Calculated properties

Q: What does DD-PBE0 on HSE06 geometries give for the Zn_{Ga}-Va_{Ga} associate in Ga1 N1 (charge -1, spin 3/2, about C1 symmetry, nucleus: Ga with 4 N at 1.93 to 1.95 Å, 3.86 Å from the atom with the most spin)?
A: The ⁶⁹Ga nuclear quadrupole coupling eQV_zz/h is 10.7 MHz and the N↑ − N↓ in the atom's Voronoi cell is -0.003 electrons.

Task: estimate the PBEsol on HSE06 geometries result for a Re_{Ga} center in monoclinic Ga2O3 (charge +2, spin 1, on the Ga site with 6 O at a mean 2.00 Å, about C1 symmetry, nucleus: Ga with 6 O at 1.90 to 2.12 Å, 3.13 Å from the atom with the most spin).
Answer: ⁶⁹Ga nuclear quadrupole coupling eQV_zz/h 16.6 MHz and N↑ − N↓ in the atom's Voronoi cell 0.018 electrons